Computed values

Crystal & Case & Theory & Remark & ZPE correction to the forward barrier (H) [eV] & Zero-point energy correction to the forward activation energy, with deuterium [eV] & ΔZPE of the reverse barrier with hydrogen [eV] & ZPE(transition state) − ZPE(final state) for deuterium [eV] & ΔZPE of reaction for H [eV] & ΔZPE of reaction for D [eV] \\
\hline
a Si dangling bond (backed by three Si) near the interface of SiO2 on Si0.75Ge0.25(001) strained to Si & 0.8 Å into the Si0.75Ge0.25 from interface 2, total charge 0, reaction: Si-F + H2O → Si-OH + HF & DFT (r2SCAN) & one path at one site in one model; may include a change elsewhere in the stack; only H's modes are counted, with one too many at the saddle; not checked against measurements & -0.028 & -0.020 & 0.019 & 0.014 & -0.047 & -0.034 \\
near-interface regular oxygen atom, a-HfO2 on a-In2O3 & 1.0 Å into the amorphous HfO2 from interface 1, total charge +1, reaction: O-H → H on another O, sought towards the channel's middle & DFT (r2SCAN) & one path at one site in one model; the start is hardly a minimum; only H's modes are counted, with one too many at the saddle; not checked against measurements & -0.088 & -0.062 & -0.130 & -0.092 & 0.042 & 0.030 \\
Si_3≡Si• defect near the interface of the HfO2/SiO2/Si(001) stack & 0.4 Å into the Si from interface 1, the upper (001) face of Si against SiO2, total charge +1, reaction: Si-H + H on an anion → bare Si + H2 & DFT (r2SCAN) & one path at one site in one model; the reactants have a lower arrangement; the products have a lower arrangement; only H's modes are counted; the same calculation in HSE06 missed its lab check & -0.178 & -0.126 & -0.002 & -0.001 & -0.176 & -0.125 \\
an N dangling bond (backed by three Si) near the interface of Si3N4 on Si(111) & 5.2 Å into the amorphous Si3N4 from interface 1, total charge 0, reaction: N• + H2 → N-H + H & DFT (r2SCAN) & one path at one site in one model; only H's modes are counted; not checked against measurements & -0.020 & -0.014 & 0.022 & 0.015 & -0.042 & -0.030 \\
Si dangling bond with three Si back-bonds in the near-interface region of Si(001) covered by HfO2 & 0.6 Å into the Si from interface 1, the upper (001) face of Si against HfO2, total charge 0, reaction: Si-H → H in one of that atom's back bonds & DFT (r2SCAN) & one path at one site in one model; only H's modes are counted; the same calculation in HSE06 missed its lab check & -0.052 & -0.037 & -0.018 & -0.013 & -0.034 & -0.024 \\
an O vacancy near the interface of amorphous SiO2 on amorphous InGaZnO4 (model 2) & 1.8 Å into the amorphous SiO2 from interface 2, total charge +2, reaction: H in the O vacancy + H on a nearby anion → the vacancy + H2 & DFT (r2SCAN) & one path at one site in one model; only H's modes are counted, with one too many at the saddle; not checked against measurements & -0.134 & -0.095 & 0.070 & 0.049 & -0.204 & -0.144 \\
Si4O5N2 on Si(001) & Si dangling bond (backed by three Si, a model of the Pb1 centre) near the interface, 1.0 Å into the Si from interface 2, total charge +1, reaction: Si-H → bare Si + H in a nearby bond & DFT (r2SCAN) & one path at one site in one model; the products have a lower arrangement; only H's modes are counted; the same calculation in HSE06 missed its lab check & -0.074 & -0.052 & -0.082 & -0.058 & 0.008 & 0.006 \\
ordinary Ga–O bond in the vicinity of the interface of amorphous HfO2 on amorphous InGa3Zn2O8 & 2.2 Å into the amorphous InGa3Zn2O8 from interface 1, total charge 0, reaction: Ga-O + HF → Ga-F + H-O & DFT (r2SCAN) & one path at one site in one model; the bonds that change differ from those named; an end point may not be fully relaxed; more than one step, with one saddle converged; the path dips below its start; the path dips below its end; the products have a lower arrangement; only H's modes are counted, with one too many at the saddle; not checked against measurements & 0.042 & 0.030 & 0.012 & 0.008 & 0.030 & 0.021 \\
near-interface N dangling bond back-bonded to two Si and one Ga for Si3N4 on polar Al0.25Ga0.75N faces & 1.5 Å into the amorphous Si3N4 from interface 1, the metal face, (0001), of Al0.25Ga0.75N against Si3N4, total charge 0, reaction: N• + H2 → N-H + H & DFT (r2SCAN) & one path at one site in one model; the released atom ends up bonded, not free; more than one step, with one saddle converged; only H's modes are counted; not checked against measurements & -0.087 & -0.061 & -0.268 & -0.189 & 0.181 & 0.128 \\
oxygen vacancy (V_O) in the vicinity of the β-Ga2O3(-201)/amorphous Al2O3 interface & 1.1 Å into the amorphous Al2O3 from interface 1, total charge 0, reaction: the O vacancy + H2 → 2 H on its cations & DFT (r2SCAN) & one path at one site in one model; only H's modes are counted; not checked against measurements & -0.050 & -0.036 & -0.033 & -0.024 & -0.017 & -0.012 \\
a Si dangling bond (backed by two C and one N) near the interface of nitrided SiO2 on 4H-SiC(11-20) & 0.6 Å into the 4H-SiC from interface 2, total charge -1, reaction: Si-H → H in one of that atom's back bonds & DFT (r2SCAN) & one path at one site in one model; the bonds that change differ from those named; only H's modes are counted; the same calculation in HSE06 missed its lab check & -0.078 & -0.055 & -0.092 & -0.065 & 0.014 & 0.010 \\
ordinary Al–O bond in the vicinity of the interface of amorphous Al2O3 on amorphous SiO2 & 0.6 Å into the amorphous Al2O3 from interface 1, total charge 0, reaction: Al-O + H2O → Al-OH + H-O & DFT (r2SCAN) & one path at one site in one model; the bonds that change differ from those named; an end point may not be fully relaxed; more than one step, with one saddle converged; the path dips below its end; only H's modes are counted, with one too many at the saddle; not checked against measurements & -0.061 & -0.043 & -0.101 & -0.071 & 0.040 & 0.028 \\
oxygen vacancy near the a-Al2O3/a-In3GaZn2O8 interface & 0.6 Å into the amorphous In3GaZn2O8 from interface 2, total charge +1, reaction: H in the O vacancy → the vacancy + H on a nearby anion & DFT (r2SCAN) & one path at one site in one model; the products have a lower arrangement; only H's modes are counted; not checked against measurements & -0.069 & -0.049 & -0.178 & -0.126 & 0.109 & 0.077 \\
N vacancy close to the Si3N4/GaN interface for the two polar orientations of GaN & 0.8 Å into the GaN from interface 2, the N face, (000-1), of GaN against Si3N4, total charge +1, reaction: the N vacancy + H2 → 2 H on its cations & DFT (r2SCAN) & one path at one site in one model; the H2 is bound to the site; the start is hardly a minimum; only H's modes are counted, with one too many at the saddle; not checked against measurements & -0.038 & -0.027 & -0.054 & -0.038 & 0.017 & 0.012 \\
oxygen vacancy near the a-HfO2/a-InGaZn4O7 interface & 1.8 Å into the amorphous HfO2 from interface 2, total charge +1, reaction: H in the O vacancy → the vacancy + H on a nearby anion & DFT (r2SCAN) & one path at one site in one model; the products have a lower arrangement; only H's modes are counted; not checked against measurements & -0.090 & -0.064 & -0.200 & -0.141 & 0.110 & 0.078 \\
a Si dangling bond (backed by three O) near the interface of SiO2 on Si(001) (model 2) & 2.6 Å into the amorphous SiO2 from interface 1, total charge 0, reaction: Si• + HF → Si-F + H & DFT (r2SCAN) & one path at one site in one model; the released atom ends up bonded, not free; the reactants have a lower arrangement; the products have a lower arrangement; only H's modes are counted, with one too many at the saddle; not checked against measurements & -0.014 & -0.010 & -0.035 & -0.025 & 0.021 & 0.015 \\